Simulation summary

At the r²SCAN level, AlSc2Y (#71) shows a formation energy of -0.23 eV per atom.
According to r²SCAN, C-type promethium(III) oxide has a formation energy of -3.67 eV per atom.
At the r²SCAN level, Br2NpO6Pu (#12) shows a formation energy of -2.18 eV per atom.
At the r²SCAN+rVV10 level, rocksalt thallium(I) iodide shows a formation energy of -0.70 eV per atom. Experiment gives TlI (Cmcm) a formation enthalpy of -29.6 kcal/mol (single crystal, 298 K).
According to r²SCAN+rVV10, BrHORb2 (#11) has a formation energy of -1.66 eV per atom.
According to r²SCAN, In2O3 (indium(III) oxide) (#12) has a formation energy of -1.76 eV per atom. Experimentally, In2O3 (C-M2O3 type, Ia-3) has a formation enthalpy of -926 kJ/mol (298 K).
At the r²SCAN+rVV10 level, Cs2Pa2NpSe6 (C2/m) shows a formation energy of -1.66 eV per atom.
According to r²SCAN, Br2O4Pb3Po (#38) has a formation energy of -1.25 eV per atom.
According to r²SCAN, CaCu5Y4 (#123) has a formation energy of -0.18 eV per atom.
According to r²SCAN, Al3Mg2 (#166) has a formation energy of 0.06 eV per atom.
According to r²SCAN+rVV10, Te6O11Cl2 (Cmcm) has a formation energy of -1.11 eV per atom.
According to r²SCAN, LaMg9Ni3 (#12) has a formation energy of -0.07 eV per atom.
At the r²SCAN level, Ge2Rh4Si2Zr3 (#71) shows a formation energy of -1.04 eV per atom.
At the r²SCAN level, NiPd2Pt7Sb2 (Cmmm) shows a formation energy of -0.17 eV per atom.
At the r²SCAN level, NNi2RhZn (#123) shows a formation energy of -0.12 eV per atom.
According to r²SCAN, Cu3MgZn3 (#176) has a formation energy of -0.09 eV per atom.
According to r²SCAN, Ti2MoZn (P4/mmm) has a formation energy of -0.18 eV per atom.
At the r²SCAN level, K4Np3O12Sc (#229) shows a formation energy of -2.96 eV per atom.
According to r²SCAN, Y9Ga5S21 (R3) has a formation energy of -1.82 eV per atom.
According to r²SCAN, F8Pb2RbY (#47) has a formation energy of -3.25 eV per atom.
According to r²SCAN+rVV10, S6Se3Ta2 (#2) has a formation energy of -0.61 eV per atom.
According to r²SCAN, Ag5Au2Ga2 (C2/m) has a formation energy of -0.03 eV per atom.
According to r²SCAN, Ge2PdZr2 (#12) has a formation energy of -0.86 eV per atom.
According to r²SCAN, BaCaNiSr2 (#123) has a formation energy of 0.04 eV per atom.